| Crystal | Space group | Case | Method | Remark | Result |
|---|---|---|---|---|---|
| reaction SiHCl₃* → SiHCl₂* + Cl* on Ni/Si-terminated NiSi(111) precovered with 6.9 Cl per nm² | - | 1.16 nm² cell | harmonic transition-state theory on r²SCAN+rVV10//rev-vdW-DF2 | the same calculation in rev-vdW-DF2 missed its lab check on clean surfaces' barriers; the layer rearranges into a higher form than its reference, and a lower one may exist | log10(k_1/s⁻¹), forward step, T = 200 °C -10.7; log10(k_1/s⁻¹), forward step, T = 300 °C -6.8; log10(k_1/s⁻¹), forward step, T = 400 °C -4.1; log10 of the backward rate constant in site⁻¹ s⁻¹ at 300 °C and unit coverages -4.1; decadic logarithm of the reactive sticking coefficient at 300 °C in the absence of blocking by the layer -19.6 |
| CHCCHCHCHCC/Rh(100) adsorption system | - | - | RPBE//rev-vdW-DF2 | the same calculation in rev-vdW-DF2 missed its lab check | formation energy with CH₄(g) and H₂(g) as reference states 8.57 eV |
| GaN (gallium mononitride) | - | Sn-for-Ga substitution paired with a Mn-for-Ga substitution, in its lowest form at each charge | HSE06 | the pair may not be bound; not checked against measurements | minimum eigenvalue of the elastic dipole tensor P(q = +2), electron chemical potential at the VBM (positive for a defect that expands the host) 3.4 eV; elastic dipole P_mid (intermediate eigenvalue, positive for outward expansion of the crystal), charge +2, E_F = VBM 9.3 eV; P_max(q = +2, E_F = E_VBM), largest eigenvalue of the elastic dipole tensor (positive = expansion) 14.2 eV |
| diffusion of the Si vacancy along the coincidence interface of C54 TiSi2(001) with N-terminated TiN(111) | - | matched at 7:19 surface cells, rotated by 4.2°, TiN strained by -3.1% and -3.6%, with a the shortest axis and c the longest | PBEsol | the same calculation in r2SCAN missed its lab check; an idealized interface | migration energy barrier in the [110] direction 1.29 eV; E_m in the plane, perpendicular to [110] 1.29 eV; lowest-direction migration energy relative to bulk 0.81 eV; migration barrier in the easiest direction minus the bulk's, plus the segregation energy -2.28 eV |
| amorphous indium gallium oxide with an atomic In:Ga ratio of 1:5 | - | Ga atom (bonded to 5 O; 3.71 Å from the defect) at an O vacancy holding two H (charge 0; as two H on metals; the missing O was bonded to 1 In and 2 Ga; nearest metals Ga at 2.0 Å, In at 2.0 Å, Ga at 2.4 Å, Ga at 3.0 Å and Ga at 3.2 Å) | r2SCAN | such values missed their lab check; a learned potential made the glass | C_Q (e²qQ/h) of ⁷¹Ga -22.7 MHz; asymmetry η_Q of the quadrupole coupling tensor 0.22 |
| Ti₂AlN | P6₃/mmc | Cr-for-Ti substitution | PBEsol on r²SCAN geometries | - | μ(Cr) 0.82 μB |
| initially bare (110)-oriented rutile GeO₂ after a surface uptake of 0.9 × 10¹⁴ HCl/cm² | - | 1.07 nm² cell | rev-vdW-DF2//r²SCAN+rVV10 | sensitive to the slab's thickness | vacuum potential energy step change from the unmodified surface, relative to the deep-slab potential -0.12 eV |
| the reaction MoI4* + Si* → MoI3* + SiI* on Si-terminated tetragonal MoSi2(112) precovered with 16.9 Si per nm² | - | 1.24 nm² cell | RPBE//rev-vdW-DF2 | the surface itself rearranges; the layer rearranges into a lower form than its reference; the layer has a lower arrangement that the search missed; the barrier may be too high, as the path starts above the reactants' lowest state | energy barrier measured from the isolated adsorbed reactants 1.04 eV |
| lattice diffusion of Mg in fcc Al | - | - | r2SCAN | this method missed its lab check | energy difference between substitutional Mg and the most stable state of Mg there 0.00 eV; substitutional magnesium–aluminum vacancy pair energy relative to the most stable magnesium state there 0.72 eV |
| pristine β-Mo₂N(001) | - | etch step *NH2 + *NH → *N + NH3(g) (NH3 forming from NH2 and a neighbouring NH; once the site has reacted with 3 HCl), 1.44 nm² cell | r²SCAN+rVV10 | r2SCAN+rVV10's magnetism here may be an artefact; the surface is metastable, as it has a lower form | N-H separation at the saddle point (bond formed in the reaction) 1.42 Å; nitrogen-hydrogen distance in the transition-state geometry, for the bond that breaks 1.23 Å; r‡(N-Mo), shorter of two cleaved bonds 2.14 Å; r‡(N-Mo), longer of two cleaved bonds 3.89 Å; lower bound on the barrier's imaginary frequency along the reaction coordinate at the transition state 1377 cm-1 |
| gas-phase reaction Mo(cyclo[CH2CHCHCHCHCHCH])(CO)2 + Si(OH)(OSiH3)3 → MoH(OSi(OSiH3)3)(cyclo[CH2CHCHCHCHCHCH])(CO)2 | - | second reactant: a molecular model of a lone silanol; surface modeled: silica | transition-state theory with Eckart tunneling on PBE0-D3(BJ)//ωB97X-D3(BJ) | not checked against measurements; overstated, as the saddle lies below the reactants | log10 of the high-pressure-limit rate constant (cm³ molecule⁻¹ s⁻¹) at 100 °C -15.2; log10 of the high-pressure-limit rate constant (cm³ molecule⁻¹ s⁻¹) at 200 °C -15.6; log10 of the high-pressure-limit rate constant (cm³ molecule⁻¹ s⁻¹) at 300 °C -15.8; log10 of the high-pressure-limit rate constant (cm³ molecule⁻¹ s⁻¹) at 400 °C -16.0 |
| an extra Si atom in amorphous Mo2C | - | relaxed from the largest voids, mean over sites | r2SCAN | a learned potential made the glass | q_Bader(Si) at the lowest-barrier saddle point 0.40 e; Bader volume of Si at the saddle point of the lowest-barrier hop 11.4 Å^3; on-site magnetic moment of silicon at the saddle point of the lowest-activation-energy hop 0 μB; nearest-neighbor distance of Si at the saddle point of the lowest-barrier hop 1.98 Å |
| amorphous gallium zinc oxide with an atomic Ga:Zn ratio of 2:1 | - | Zn atom (with a share of the trapped electrons; neighbours O at 2.04, 2.05 and 2.07 Å; nearest metal Ga at 2.42 Å; 5.19 Å from the defect) at interstitial H (charge -1; as a hydroxyl; nearest metals Ga at 2.4 Å, Ga at 2.6 Å, Ga at 2.8 Å, Ga at 2.9 Å and Ga at 3.1 Å) | r2SCAN | a learned potential made the glass; metals trap two of the electrons | number of s electrons gained within the atom's sphere on introducing the defect 0.07 |
| the gas-phase ligand exchange RuF5 + SiCl4 → RuClF4 + SiCl3F | - | - | PBE0-D3(BJ)//ωB97X-D3(BJ) | not checked against measurements | enthalpy of activation at 298 K relative to the separated reactants on the quartet path -29.9 kJ/mol |
| GaAs (gallium monoarsenide) | - | Si-for-As substitution paired with antisite Ga on the As sublattice, charge 0, spin 1/2, about C1 symmetry, nucleus: As with 4 Ga at 2.45 to 2.47 Å, 4.01 Å from the atom with the most spin | PBEsol on HSE06 geometries | sensitive to the k-mesh | ⁷⁵As nuclear quadrupole coupling constant -25.4 MHz; Voronoi spin population of the atom 0.057 electrons |
| Nb2N | P-31m | Rh migration by the interstitial mechanism | optB86b-vdW on r²SCAN geometries | not checked against measurements; a lower, disordered structure isn't counted | E_m in the (001) plane 0.66 eV; migration barrier in all three dimensions 1.85 eV; solution energy at the highest saddle point, relative to bulk Rh 5.79 eV |